We ran PET-MAD-S 1.6 (machine-learned potential) on LiInSb (P-3m1) and found that its lowest zone-centre optic mode frequency (negative when imaginary) is 43.68 1/cm. When MoCu<sub>4</sub>Al<sub>3</sub> (P4/mmm) is calculated with DFT-PBEsol, the lowest zone-centre optic mode frequency (negative when imaginary) is 118.6 1/cm. When CsKPH (P3m1) is calculated with MACE-MPA-0 (machine-learned potential), the lowest zone-centre optic mode frequency (negative when imaginary) is 58.21 1/cm. We ran DFT (r2SCAN) on CaCd2ZnS4 (R3m) (on the lattice of CaCd2ZnSe4) and found that its lowest zone-centre optic mode frequency (negative when imaginary) is 35.33 1/cm. We ran DFT-PBEsol on Hf<sub>2</sub>ZrPb<sub>3</sub> (Cmmm) and found that its lowest zone-centre optic mode frequency (negative when imaginary) is 48.60 1/cm. We ran DFT (r2SCAN) on scandium sesquitelluride (C2/c) (under an applied pressure of 4 GPa) and found that its lowest zone-centre optic mode frequency (negative when imaginary) is 46.67 1/cm. We ran DFT-PBEsol on BeHg<sub>2</sub>Te<sub>3</sub> (P3m1) and found that its lowest zone-centre optic mode frequency (negative when imaginary) is 19.50 1/cm. When TiWCoCu (Pmmm) (+2% uniaxial strain along [001]) is calculated with DFT-PBEsol, the lowest zone-centre optic mode frequency (negative when imaginary) is 135.7 1/cm. When Zn<sub>4</sub>VPN<sub>6</sub> (Cm) is calculated with DFT-PBEsol, the lowest zone-centre optic mode frequency (negative when imaginary) is 118.1 1/cm, the mean electronic dielectric constant ε<sub>∞</sub> is 7.321 and the long-wavelength index of refraction (isotropic average) is 2.706. We ran DFT-PBEsol on ordered Ga<sub>0.2</sub>Al<sub>0.8</sub>N (Immm) (ε_[010] = -1.5%, uniaxial) and found that its lowest zone-centre optic mode frequency (negative when imaginary) is 160.2 1/cm, its lattice thermal conductivity at room temperature, averaged over x, y and z is 29.33 W/mK and its orientation-averaged phonon thermal conductivity at room temperature for isotopically pure material is 29.51 W/mK. We ran hybrid DFT (HSE06) on CsMg4PAs2 (P4/mmm) (at 1.5 GPa) and found that its lowest zone-centre optic mode frequency (negative when imaginary) is 49.22 1/cm. When W<sub>2</sub>CuNi (P4/mmm) is calculated with DFT-PBEsol, the lowest zone-centre optic mode frequency (negative when imaginary) is 126.1 1/cm, the ρ<sub>ab</sub> (phonon-limited, 300 K) is 17.42 uOhm cm, the ρ<sub>c</sub> (phonon-limited, 300 K) is 28.00 uOhm cm, the total EPC strength λ is 0.867 and the mean free path of electrons at room temperature is 4.918 nm. We ran DFT (r2SCAN) on CaLaAu<sub>2</sub>As<sub>2</sub> (P-3m1) and found that its lowest zone-centre optic mode frequency (negative when imaginary) is 54.74 1/cm. We ran hybrid DFT (HSE06) on FeCo2PtN (P4/mmm) and found that its lowest zone-centre optic mode frequency (negative when imaginary) is 134.7 1/cm. When Hf<sub>3</sub>PtSe<sub>8</sub> (P-3m1) (under biaxial strain of +1.6% in the (0001) plane) is calculated with r²SCAN+D3(BJ), the lowest zone-centre optic mode frequency (negative when imaginary) is 15.14 1/cm. We ran MACE-MPA-0 (machine-learned potential) on K2NiF4-type calcium orthosilicate (I4/mmm) (sheared by +4.5% between the [001] and [100] axes) and found that its lowest zone-centre optic mode frequency (negative when imaginary) is 180.5 1/cm. When WMoSn (I4/mmm) (+1% biaxial strain in the (001) plane, other dimensions held) is calculated with DFT (r2SCAN), the lowest zone-centre optic mode frequency (negative when imaginary) is 64.58 1/cm. When LaAu<sub>2</sub>InO<sub>4</sub> (P-3m1) is calculated with DFT-PBEsol, the lowest zone-centre optic mode frequency (negative when imaginary) is 21.56 1/cm. When Au2Cu (Immm) (on the lattice of Au2Ag) is calculated with DFT (r2SCAN), the lowest zone-centre optic mode frequency (negative when imaginary) is 45.78 1/cm. We ran DFT-PBEsol on α-plumbic oxide (+1% strain along [100], no Poisson relaxation) and found that its lowest zone-centre optic mode frequency (negative when imaginary) is 77.31 1/cm. When lanthanum indium oxide (P6<sub>3</sub>/mmc) (under an applied pressure of 8 GPa) is calculated with DFT-PBEsol, the lowest zone-centre optic mode frequency (negative when imaginary) is 68.61 1/cm. We ran DFT-PBEsol on TiNbCoSi<sub>2</sub> (I-4m2) (under an applied pressure of 5 GPa) and found that its lowest zone-centre optic mode frequency (negative when imaginary) is 63.83 1/cm. We ran DFT (r2SCAN) on Mg2HgSn (Fm-3m) and found that its lowest zone-centre optic mode frequency (negative when imaginary) is 61.97 1/cm. We ran DFT-PBEsol on MgZrN<sub>2</sub> (R-3m) (under an applied pressure of 15 GPa) and found that its lowest zone-centre optic mode frequency (negative when imaginary) is 206.0 1/cm, its mean electronic dielectric constant ε<sub>∞</sub> is 9.053, its lattice thermal conductivity at room temperature, averaged over x, y and z is 30.30 W/mK, its κ<sub>lat</sub> ⊥ c at room temperature is 34.11 W/mK, its phonon thermal conductivity along the c-axis at room temperature is 22.70 W/mK and its orientation-averaged phonon thermal conductivity at room temperature for isotopically pure material is 32.36 W/mK. We ran DFT (r2SCAN) on Au<sub>4</sub>AgSn<sub>3</sub> (Pmm2) (ε_[001] = -1%, uniaxial) and found that its lowest zone-centre optic mode frequency (negative when imaginary) is 27.80 1/cm. We ran GFN1-xTB (tight binding) on hexagonal-diamond germanium (P6<sub>3</sub>/mmc) (under biaxial strain of +1.2% in the (11-20) plane) and found that its lowest zone-centre optic mode frequency (negative when imaginary) is 50.65 1/cm. We ran DFT-PBEsol on Hf<sub>2</sub>Bi (I4/mmm) and found that its lowest zone-centre optic mode frequency (negative when imaginary) is 50.24 1/cm. We ran DFT-PBEsol on In<sub>5</sub>N<sub>3</sub>P<sub>2</sub> (R3m) and found that its lowest zone-centre optic mode frequency (negative when imaginary) is 36.52 1/cm. We ran DFT (r2SCAN) on monoclinic barium bismuth oxide (C2/m) and found that its lowest zone-centre optic mode frequency (negative when imaginary) is 52.09 1/cm. When Ag<sub>2</sub>HgSnSTe<sub>3</sub> (Cm) (under an applied pressure of 6 GPa) is calculated with DFT-PBEsol, the lowest zone-centre optic mode frequency (negative when imaginary) is -27.47 1/cm. We ran DFT-PBEsol on HfCrSi<sub>2</sub>C<sub>4</sub> (P3m1) (using the HfMoSi<sub>2</sub>C<sub>4</sub> cell parameters) and found that its lowest zone-centre optic mode frequency (negative when imaginary) is 54.06 1/cm. We ran rVV10 on VSn3S5Se3 (Pm) and found that its lowest zone-centre optic mode frequency (negative when imaginary) is 33.42 1/cm.